| Compound | Space group | Case | Theory | Distance from Cd to C (the 4 nearest C) [Å] | Stretching force constant between Cd and C (the 4 nearest C) [eV/Å²] |
|---|---|---|---|---|---|
| 4H-carborundum | P6_3mc | cadmium substitutional on silicon (Cd_Si), 4H polytype, hexagonal (h) Si site, charge -2 | DFT (r2SCAN) | 2.15 | 8.9 |